{"formula": "Si(100)-(2×1), with one H on each dimer atom", "case": "etch step (*Si)2(*SiH)Si• + PF5(g) → (*Si)2(*SiH)SiF + PF4(g) (the dangling bond taking F from PF5), 1.18 nm² cell", "xc": "r²SCAN+rVV10", "zero-point contribution to the adsorption energy of the reactant [eV]": -0.01}
{"formula": "initially bare 4H-SiC(11-20), after adsorbing 0.9 HF per nm²", "case": "1.07 nm² cell", "xc": "r²SCAN+rVV10", "mean Bader charge before modification of surface Si bonded to 1 F of the added atoms [e]": 2.76, "⟨q_Bader⟩ after modification, surface Si coordinated by 1 added F [e]": 3.07, "⟨d(Si–C)⟩ of the intact back bonds before modification for surface Si bonded to 1 of the added F atoms [Å]": 1.796, "average length of the unbroken Si–C back bonds after surface modification, for surface Si atoms with 1 added F attached [Å]": 1.859}
{"formula": "N2H4 adsorbed on Ir(111) precovered with 1.9 acac per nm²", "case": "1.61 nm² cell, acac: acetylacetonate", "xc": "RPBE//rev-vdW-DF2", "remark": "the same calculation in rev-vdW-DF2 missed its lab check on clean surfaces", "binding energy to the surface (negative if bound) [eV]": -0.76}
{"formula": "COH on Rh(100)", "xc": "RPBE//rev-vdW-DF2", "remark": "the same calculation in rev-vdW-DF2 missed its lab check", "E_f [CH4(g)/H2O(g)/H2(g) reference] [eV]": 1.42}
{"formula": "transition state of the gas-phase ligand exchange SiHCl3 + Si(CH3)3(N(CH3)2) → SiHCl2N(CH3)2 + SiCl(CH3)3", "case": "via the spin-singlet route", "xc": "ωB97X-D3(BJ)", "distance between the Si and Cl atoms of the bond being made [Å]": 2.40, "Si–Cl Mayer bond order (forming bond)": 0.57}
{"formula": "sublimation 1/2 Ga2(C3H7S)6(s) → GaC9H21S3(g) (C3H7S has SMILES CC(C)[S-])", "case": "molecular crystal in P-1, 1 formula unit in the primitive cell, hypothetical structure modelled on the Al analogue, disorder replaced by one ordered configuration", "xc": "rev-vdW-DF2", "remark": "this method missed its lab check on differences between like compounds", "zero-point energy difference (gas − solid) [kJ/mol]": -3.0}
{"formula": "clean Pt(111)", "case": "C atom (in C9H15Pt; bonded to 3 H and Pt; 5.8 Å above the adsorbate-free surface's top heavy atom; one of 2 alike) of the adsorbed product of the step Pt(MeCp)Me3 → C9H15Pt* + H* (Pt(MeCp)Me3 dissociates at a C-H bond of the ring's methyl), adsorbed at a surface density of 0.94 × 10¹⁴ per cm²", "xc": "r²SCAN on r²SCAN+rVV10 geometries", "remark": "the program warned about the relaxation's electronic state; the product may have lower forms", "ground-state partial charge on C from Bader analysis [e]": -0.08}
{"formula": "alpha-aluminium oxide", "case": "complex formed by zinc substituting for aluminum and fluorine substituting for oxygen, charge -1, spin 1/2, about C1 symmetry, nucleus: O with 3 Al at 1.81 to 1.90 Å and 1 Zn at 1.93 Å, 1.93 Å from the atom with the most spin", "xc": "hybrid DFT (HSE06)", "remark": "this charge is never the stable one", "¹⁷O principal hyperfine coupling constant (smallest in magnitude) [MHz]": -62.0, "principal component of A(¹⁷O) with the second-largest magnitude [MHz]": -62.1, "largest-magnitude principal value of the ¹⁷O hyperfine tensor [MHz]": -81.1, "core contribution to the ¹⁷O Fermi contact term [MHz]": 4.04}
{"formula": "2H-MoSe2 (P63/mmc) with a substitutional F_Se density of 6.7×10²⁰ cm⁻³ (2.08% of the Se sublattice)", "case": "bulk layered material, dopants in the neutral charge state, periodically repeated, pristine-host r2SCAN+rVV10 cell, Cs (m) point symmetry at the dopant site, without SOC", "xc": "r²SCAN on r²SCAN+rVV10 geometries", "remark": "not checked against measurements; another form is close in energy, and other methods may prefer it", "ΔE_V on doping (host-core aligned) [eV]": -0.007, "retained spectral weight at the valence band maximum (VBM) [%]": 98, "fluorine character of the valence band edge [%]": 0.2, "E_v(minority spin) − E_v(majority spin) [eV]": 0.016, "ΔE_CBM (doped minus undoped, host cores aligned) [eV]": 0.000, "conduction-band-edge spectral weight after doping [%]": 86}
{"formula": "wz-ZnO:Na,B with 4.17% Na and 4.17% B as percentages of all cation sites", "case": "fully relaxed, single Zn44Na2B2O48 SQS", "xc": "r²SCAN+rVV10", "Bader charge of B (average) [e]": 2.42}
{"formula": "O vacancy near the interface of amorphous SiO2 on single-layer MoS2", "case": "distance to interface 2 = 4.0 Å, in a-SiO2, Si coordination number 2", "xc": "TASK", "remark": "one site in one model; shallow levels aren't counted", "thermodynamically stable charge state over the entire 1L-MoS2 band gap [e]": 0.00}
{"formula": "clean Ni(111)", "case": "ordered monolayer of the alkyne C12H5F17 (R-C≡CH → RCC* + ½ H2, R = 1H,1H,2H,2H-perfluorodecyl), areal density 2.4 nm⁻², 1-molecule supercell", "xc": "rev-vdW-DF2", "remark": "this kind of calculation missed its lab check; such changes were mostly too negative", "change in work function after coating (Δφ) [eV]": -0.81}
{"formula": "Zn2SnO4 (P4122) with 12.5% of the Zn sites occupied by Ti (3.1×10²¹ cm⁻³)", "case": "charge-neutral periodic doping, site bonded to 6 oxygen atoms, cell fixed to the undoped r2SCAN lattice, no spin-orbit interaction", "xc": "TASK on r²SCAN geometries", "remark": "not checked against measurements; the band is ill-defined, so it's taken as rigid; the Fermi level is uncertain; dopant states pin the Fermi level, so the carrier count is an estimate", "E_F − E_C [eV]": 1.521}
{"formula": "clean Mo(110)", "case": "band of the antisymmetric C-H stretch of CH3 bonded to Si (2 modes per cell) at the reacting site before the step Cl* + SiMe3* → SiMe3Cl (earlier: SiMe3Cl dissociates at its bond to Cl), supercell cross-section 1.1 nm²", "xc": "DFT-PBEsol", "remark": "such values missed their lab check in r2SCAN+rVV10", "intensity-weighted harmonic frequency ΣI_iω_i/ΣI_i [cm-1]": 3029}
{"formula": "CH3CH(CH3)NC(CH2)NC(CH3)CH3(ads) → CH3CH(CH3)NC(CH2)NC(CH2)CH3(ads) + H(ads) on Al/Cu-terminated η2-CuAl(001) in the b < c < a axis setting", "xc": "RPBE//rev-vdW-DF2", "remark": "the barrier may be far too high, as the path may not begin at the reactant's lowest pose", "barrier height from the adsorbed reactant to the transition state [eV]": 0.78}
{"formula": "CH2C(CH2)N(ads) → CH2C(CH)N(ads) + H(ads) on NiSi(010) (Ni/Si termination, b < a < c)", "xc": "optB88-vdW//rev-vdW-DF2", "remark": "not checked against measurements", "reaction energy at infinite separation of the adsorbed species [eV]": 0.56}